DFT results

Within DFT-PBEsol, PbSi11 in No. 156 (at the lattice parameters of GeSi11) is found to have a theoretical band gap of 0.00 eV.
AgBF4 (silver(I) tetrafluoroborate) in No. 63 (at the lattice parameters of NaBF4) was studied in DFT-HSE06, where its theoretical band gap equals 5.30 eV.
O6PbSrTiZr in No. 99 (+1.5% uniaxial strain parallel to [001]) was studied in DFT-HSE06, where its theoretical band gap equals 3.29 eV.
Within DFT-PBE, Cl4CsK3 in No. 221 is found to have a theoretical band gap of 4.60 eV.
Experiment gives Gd2O3 (Ia-3) a band gap of 5.5 eV. hexagonal gadolinia in No. 164 was studied in PW91, where its theoretical band gap equals 2.88 eV.
Experimentally, unstrained LaPd2As2 (ThCr2Si2 type, collapsed tetragonal, I4/mmm) has a band gap of 0 eV (a metal, no gap). Within AM05, LaPd2As2 in I4/mmm (+4.5% biaxial strain in the (001) plane) is found to have a theoretical band gap of 0.00 eV.
C14 Cr2Ti in No. 194 was studied in DFT-PBEsol, where its theoretical band gap equals 0.00 eV.
AuBiSeTe in No. 160 was studied in SCAN, where its theoretical band gap equals 0.00 eV.
Ba2CuTe3 in No. 174 (under 4 GPa) was studied in PBE+D3(BJ), where its theoretical band gap equals 0.00 eV.
Within DFT-PBE, a two-dimensional structure of GeSb2Se4 (remark: doubtful: the gap is so narrow that the bands may be crossed or inverted) is found to have a theoretical band gap of 0.03 eV.
Within r2SCAN+rVV10, ReS3SeSn in No. 156 is found to have a theoretical band gap of 0.00 eV.
Within DFT-r2SCAN, Rb2Sn2O5 in P4/mmm is found to have a theoretical band gap of 0.00 eV.
zinc-blende SnC in F-43m was studied in DFT-r2SCAN, where its theoretical band gap equals 0.98 eV.
In experiments on unstrained PbF2 (cubic, Fm-3m), the band gap is 5.0 eV. β-lead(II) fluoride (+4.5% [110]/[001] shear strain) was studied in GW (G0W0 from PBE), where its theoretical band gap equals 6.16 eV.
When SiO2 (phase not stated) is measured, the band gap is 9.0 eV (indirect). SiO2 (silica) in No. 5 was studied in HSE06@PBE, where its theoretical band gap equals 7.54 eV.
Within DFT-r2SCAN, GeO4Si in No. 3 (-1% uniaxial strain parallel to [001]) is found to have a theoretical band gap of 5.12 eV.
LiFePO4 (LFP) in No. 82 (in the ferromagnetic phase) was studied in PBEsol+U (remark: doubtful: the cell isn't fully relaxed), where its theoretical band gap equals 2.05 eV.
Si2Sn in No. 156 was studied in BLYP, where its theoretical band gap equals 0.00 eV.
Cd2SSe in No. 8 was studied in GLLB-SC, where its theoretical band gap equals 1.62 eV.
AgCl3Li2 in No. 71 was studied in GW (G0W0 from PBE), where its theoretical band gap equals 4.47 eV.
Hf3Si5Ti2Zr2 in No. 5 (under 3 GPa) was studied in PW91, where its theoretical band gap equals 0.00 eV.
N8Si3Zr3 in No. 146 was studied in HSE06@PBE, where its theoretical band gap equals 3.81 eV.
Al2C4Ti3V3 in No. 156 (+1.5% [0001]/[1-100] shear strain) was studied in TPSS, where its theoretical band gap equals 0.00 eV.
Within DFT (LDA), HfO4Sn in No. 166 (under 10 GPa) is found to have a theoretical band gap of 2.58 eV.
Within WC, AsNi6P3Sc in No. 187 (+2.4% uniaxial strain parallel to [0001]) is found to have a theoretical band gap of 0.00 eV.
Al2InN4Sc in No. 10 was studied in DFT-PBE, where its theoretical band gap equals 1.88 eV.
Within optB86b-vdW, B3GaN2P2 in No. 25 is found to have a theoretical band gap of 0.60 eV.
BaHfO6SrZr in No. 131 was studied in DFT-HSE06, where its theoretical band gap equals 4.97 eV.
Hf2TiN3 in Immm (+1.6% biaxial strain in the (001) plane, other dimensions held) was studied in DFT-PBE, where its theoretical band gap equals 0.00 eV.
In experiments on unstrained SiC (β, sphalerite, F-43m), the band gap is 2.3 eV (298 K). zinc-blende silicon carbide (+4.5% (001) biaxial strain, out-of-plane dimension fixed) was studied in GW (G0W0 from PBE), where its theoretical band gap equals 1.72 eV.
Within DFT-HSE06, GeLuNbO8Si in No. 119 is found to have a theoretical band gap of 4.50 eV.
Zn6GaAl3O12 in Cm (-1% uniaxial strain along [001]) was studied in PBE0, where its theoretical band gap equals 3.91 eV.